Simulation summary

| crystal | symmetry | system | theory | remark | result |
|---|---|---|---|---|---|
| calcium fluoride | #225 | Va_{Ca}-H_{i} | HSE06 | v_Ca–H_i(-3) may not be converged | pair binding energy ((Va_{Ca}-H_{i})′′′ formed from Va_{Ca}′′ + H_{i}′, positive means attraction) -0.77 eV |
| Sr2SnS4 | #40 | point defect N_{S}, site 4b, x/a = 0.25, y/b = 0.07, z/c = 0.81 | r2SCAN+rVV10 with HSE06 band edges | - | spectral width of the emission at T = 300 K (e⁻ capture, initial q = 0) 0.45 eV |
| β-Ga2O3 | C2/m | Be on Ga's site next to Ge on Ga's site | HSE06 | - | net spin moment at charge +1 1 μB; net spin moment at charge 0 0 μB |
| Pb2Mn3O8 | #12 | - | r2SCAN+U+rVV10 | - | atomic volume 13.0 Å³ per atom |